Computed values

We ran PBEsol on BiSn2LaO6 [R-3] (+1.5% [11-20] uniaxial strain, lateral dimensions fixed) and found that its energy relative to the unstrained structure is 0.910 meV atom⁻¹ and its σ_uniaxial (tensile > 0) is 1.529 GPa.
When tetragonal Cu2BaS2 (uniaxially strained by -1.5% along [110]) is calculated with vdW-DF-cx, the energy relative to the unstrained structure is 1.140 meV atom⁻¹ and the σ_uniaxial (tensile > 0) is -1.279 GPa.